Computed values

Calculations on an adlayer of acac on Ru/Si-terminated CsCl-type RuSi(110) (1.7 nm² cell, acac: acetylacetonate) with RPBE//rev-vdW-DF2 (remark: not checked against measurements) yield an adlayer formation energy per adsorbate at 0.6 nm⁻², from CH4(g), H2O(g) and H2(g) of 6.73 eV, an adlayer formation energy per adsorbate at 1.2 nm⁻², from CH4(g), H2O(g) and H2(g) of 6.73 eV, an adlayer formation energy per adsorbate at 1.8 nm⁻², from CH4(g), H2O(g) and H2(g) of 6.96 eV, an adlayer formation energy per adsorbate at 2.4 nm⁻², from CH4(g), H2O(g) and H2(g) of 7.12 eV, an adlayer formation energy per adsorbate at 2.9 nm⁻², from CH4(g), H2O(g) and H2(g) of 7.23 eV and an adlayer formation energy per adsorbate at 3.5 nm⁻², from CH4(g), H2O(g) and H2(g) of 7.46 eV.

With RPBE//rev-vdW-DF2, we obtain for cyclopentadienyl adsorbates on the N/Ti-terminated TiN(100) surface (A = 1.07 nm²) (remark: not checked against measurements) an average formation energy per adsorbate at a coverage of 0.9 nm⁻², relative to gas-phase CH4 and H2 of 6.36 eV, an average formation energy per adsorbate at a coverage of 1.9 nm⁻², relative to gas-phase CH4 and H2 of 6.41 eV, an average formation energy per adsorbate at a coverage of 2.8 nm⁻², relative to gas-phase CH4 and H2 of 6.46 eV and an average formation energy per adsorbate at a coverage of 3.7 nm⁻², relative to gas-phase CH4 and H2 of 6.96 eV.

Calculations on a Me-amd overlayer on the Ru(0001) surface (1.59 nm² cell, Me-amd: N,N'-dimethylacetamidinate) with r²SCAN+rVV10//rev-vdW-DF2 (remark: not checked against measurements) yield an adlayer formation energy per adsorbate at 0.6 nm⁻², from CH4(g), NH3(g) and H2(g) of 2.83 eV, an adlayer formation energy per adsorbate at 1.3 nm⁻², from CH4(g), NH3(g) and H2(g) of 2.94 eV, an adlayer formation energy per adsorbate at 1.9 nm⁻², from CH4(g), NH3(g) and H2(g) of 3.05 eV, an adlayer formation energy per adsorbate at 2.5 nm⁻², from CH4(g), NH3(g) and H2(g) of 3.12 eV, an adlayer formation energy per adsorbate at 3.1 nm⁻², from CH4(g), NH3(g) and H2(g) of 3.19 eV and an adlayer formation energy per adsorbate at 3.8 nm⁻², from CH4(g), NH3(g) and H2(g) of 3.33 eV.

With rev-vdW-DF2, we obtain for an adlayer of TiCp on Al-terminated γ-TiAl(110) (A = 1.37 nm²) (remark: not checked against measurements; at best metastable in rev-vdW-DF2) an E_form per adsorbate (mean, 5.1 nm⁻², reference states Ti(s), CH4(g), H2(g)) of 4.84 eV.